Computed values

According to r²SCAN, cubic Hf$_4$BN$_3$ (space group Pm$\bar{3}$m, cubic) has a reflectance at 450 nm of 35 %, a reflectance at 550 nm of 47 %, a reflectance at 633 nm of 51 % and a reflectance at 650 nm of 50 %.
At the r²SCAN level, orthorhombic SrAg$_2$ZnGa (space group Imm2, orthorhombic) shows a reflectance at 450 nm of 70 %, a reflectance at 550 nm of 75 %, a reflectance at 633 nm of 72 % and a reflectance at 650 nm of 73 %.
At the r²SCAN level, orthorhombic PtCuSb (space group Cmce, orthorhombic) shows a reflectance at 450 nm of 54 %, a reflectance at 550 nm of 61 %, a reflectance at 633 nm of 65 % and a reflectance at 650 nm of 65 %.
According to r²SCAN, tetragonal Nb$_5$RuPt$_4$ (space group P4/mmm, tetragonal) has a reflectance at 450 nm of 56 %, a reflectance at 550 nm of 63 %, a reflectance at 633 nm of 64 % and a reflectance at 650 nm of 64 %.